DFT results

With r2SCAN+rVV10, we obtain for monoclinic magnesium tungstate (010) covered by cubic calcium oxide (100) a W_sep of 1.05 J/m2, a shortest interatomic distance across the interface of 2.13 Å and an interface dipole (ID) of -1.18 eV.

With r2SCAN+rVV10 with HSE06 band edges, we obtain for PtSeS on MoTe2 (remark: this method failed a lab check: barrier for holes) a valence band offset Ev(bottom layer) − Ev(top layer) of 1.44 eV.

Calculations on Be1 Co2 Re1 Ti2 (#123) with r2SCAN meta-GGA yield a mass per unit volume of 9.00 g/cc, a cohesive energy per atom of 5.32 eV atom⁻¹ and a Fermi-level density of states of 0.645 per eV per atom.

With HSE06+SOC, we obtain for the In0.5625Al0.0625Ga0.375As/InxAl1−xP (x = 0.6875) interface, strained to InP (001) a conduction band offset Ec(second layer) − Ec(first layer) of 0.684 eV, a valence band offset Ev(first layer) − Ev(second layer) of 0.459 eV, a calculated Eg(first layer) of 0.691 eV and a calculated Eg(second layer) of 1.83 eV.

With a dielectric-dependent hybrid+SOC, we obtain for the β-(AlxGa1−x)2O3 (x = 0.125)/β-(AlxGa1−x)2O3 (x = 0.75) interface, strained to β-Al0.5Ga1.5O3 (010) (remark: this method failed a lab check: barrier for holes) a valence band offset Ev(first layer) − Ev(second layer) of 0.166 eV.

Calculations on tetragonal AlGaAs2(001) [zincblende (100)] covered by tetragonal Cr5B3(101), coincidence cell 4 with r2SCAN+rVV10 (remark: this method failed a lab check: work of separation) yield a W_sep of 2.93 J/m2.

With r2SCAN+rVV10, we obtain for P63/mmc La(0001) on P63/mmc Hf(0001) a W_sep of 2.52 J/m2, a shortest interatomic distance across the interface of 3.18 Å and a contact potential difference V_CPD of -1.17 eV.

With r2SCAN meta-GGA, we obtain for In1 Sn1 Te2 (111) (#123) a surface formation energy of 0.3 J/m2.

Calculations on the hexagonal nickel arsenide (10-10)/cubic calcium sulfide (100) contact with r2SCAN+rVV10 with HSE06 band edges (remark: this method failed a lab check: a barrier's change between two metals on one substrate) yield a φBn of 2.09 eV and a φBp of 1.31 eV.

Calculations on a bilayer with molybdenum trioxide on top of MoSi2N4 with HSE06 with r2SCAN's spin-orbit shift (remark: unreliable, as it has next to no gap) yield a calculated Eg(bottom layer) of 2.40 eV and a calculated Eg(top layer) of 3.04 eV.

Calculations on the cubic sodium chloride (100)/tetragonal strontium disulfide (001) heterojunction with r2SCAN+rVV10 with HSE06 band edges yield a valence band offset Ev(film) − Ev(substrate) of -2.33 eV and a conduction band offset Ec(film) − Ec(substrate) of 1.98 eV.

With r2SCAN+rVV10, we obtain for tetragonal barium calcium tungstate (110) covered by cubic scandium monoselenide (100) (remark: this method failed a lab check: work of separation) a W_sep of 0.859 J/m2.

With r2SCAN+rVV10 with HSE06 band edges, we obtain for the cubic rhodium(110)/tetragonal tin dioxide (100) contact (remark: this method failed a lab check: a barrier's change between two metals on one substrate) a φBn of 0.309 eV and a φBp of 2.54 eV.

Calculations on Pnma InSbS3(001) on C2/c Al2Ge2O7(100) with r2SCAN+rVV10 yield a W_sep of 0.173 J/m2, a shortest interatomic distance across the interface of 2.99 Å and an interface dipole (ID) of -0.218 eV.

Calculations on Pm-3m SrTiO3(110) on P21/c SrNb2O6(010) with r2SCAN+rVV10 with HSE06 band edges yield a valence band offset Ev(film) − Ev(substrate) of 0.696 eV and a conduction band offset Ec(film) − Ec(substrate) of -0.479 eV.

With r2SCAN+rVV10 with HSE06 band edges, we obtain for the hexagonal aluminum nitride (11-20)/orthorhombic cadmium diphosphide (010) heterojunction, coincidence cell 3 a valence band offset Ev(film) − Ev(substrate) of -2.36 eV and a conduction band offset Ec(film) − Ec(substrate) of 1.16 eV.

Calculations on P42/mnm SnO2(100) on P42/mnm MgSb2O6(100) with r2SCAN+rVV10 with HSE06 band edges yield a valence band offset Ev(film) − Ev(substrate) of 0.167 eV and a conduction band offset Ec(film) − Ec(substrate) of -0.252 eV.

With HSE06+SOC, we obtain for the In0.3125Ga0.6875As0.25Sb0.75/AlAs1−xSbx (x = 0.6875) interface, strained to GaSb (001) a conduction band offset Ec(second layer) − Ec(first layer) of 0.618 eV, a valence band offset Ev(first layer) − Ev(second layer) of 0.437 eV, a calculated Eg(first layer) of 0.313 eV and a calculated Eg(second layer) of 1.37 eV.

Calculations on cubic silicon(110) covered by tetragonal La2BiO2(103), coincidence cell 4 with r2SCAN+rVV10 yield a shortest interatomic distance across the interface of 1.70 Å and an interface dipole (ID) of -1.41 eV.

Calculations on platinum(001) on top of lithium fluoride (110) with r2SCAN+rVV10 (remark: this method failed a lab check: a work of adhesion's change between two substrates) yield a W_sep of 0.630 J/m2, a work of adhesion (limited to the metal's work of cohesion) of 0.626 J/m2 and a θc of 139 deg.

Calculations on Al1 O4 Sb1 (#109) with r2SCAN meta-GGA yield a bulk modulus B of 222 GPa.

Calculations on tetragonal tin monoxide (001) covered by cubic lithium bromide (100) with r2SCAN+rVV10 yield a W_sep of 0.365 J/m2, a shortest interatomic distance across the interface of 3.13 Å and an interface dipole (ID) of 0.0625 eV.

Calculations on nickel(111) on top of tungsten trioxide (−101) with r2SCAN+rVV10 (remark: this method failed a lab check: a work of adhesion's change between two substrates) yield a W_sep of 0.960 J/m2, a work of adhesion (limited to the metal's work of cohesion) of 0.962 J/m2 and a θc of 128 deg.

Calculations on tetragonal BaZrN2(001) covered by orthorhombic ruthenium diphosphide (101) with r2SCAN+rVV10 yield a W_sep of 0.847 J/m2, a shortest interatomic distance across the interface of 3.34 Å and an interface dipole (ID) of 2.56 eV.